Simulation summary

ωB97M-V//r²SCAN+rVV10 gives the reaction MoOF4 → MoOF3* + F* (opening one of the surface's Si-O bonds) on OH-terminated amorphous SiO2 (4.1 OH nm⁻²) (simulation cell cross-section 1.45 nm²) (remark: r2SCAN+rVV10 missed its lab check on barriers; one patch of a glass that a learned potential made; the slab has a lower form) a surface reaction barrier starting from the adsorbed state of 0.79 eV and a ΔETS (vs. separated reactants) of -0.24 eV.
LAK on r²SCAN geometries predicts that an O atom (neighbours Ga at 1.84 Å (which has 4 O), Zn at 1.89 Å (3 O), In at 2.09 Å (4 O); 2.82 Å from the defect) at an O vacancy (charge +2; the missing O was bonded to 1 In, 1 Ga and 1 Zn; nearest metals In at 2.3 Å, Zn at 2.4 Å, Ga at 2.7 Å, Zn at 2.9 Å and Zn at 3.5 Å) in a-InGaZnO4 at a low density of 4.75 g/cm³ (remark: such values missed their lab check; a learned potential made the glass; includes a lasting rearrangement of the glass) has a NQCC C_Q for ¹⁷O of 5.17 MHz and a quadrupolar asymmetry parameter ηQ of 0.18.
HSE06 gives interstitial hydrogen neighboring a carbon substitutional on oxygen in m-HfO2 (O sublattice position coordinated by 3 Hf atoms, mean separation 2.08 Å, total spin magnetization 0 μB (charge state +3), 1 μB (charge state +2), metastable state of the +3 defect) (remark: it has rearranged away from the named sites; one charge is never the lowest (negative U); from an extrapolated curve; such values missed their lab check) a structural relaxation energy of the q = +2 state from the atomic positions of the q = +3 state of 3.87 eV.
optB88-vdW on rev-vdW-DF2 geometries predicts that an ordered monolayer of the phosphonic acid C10H6F17O3P (R-PO(OH)2 → RPO3* + H2, R = 1H,1H,2H,2H-perfluorodecyl) on adsorbate-free Cu(100) surface (grafting density 2.63 molecules/nm², 1 per simulation cell) (remark: not checked against measurements) has a per-molecule reaction energy ΔEr (from the uncoated surface and gaseous reactant, ΔEr < 0 favorable) of -2.50 eV.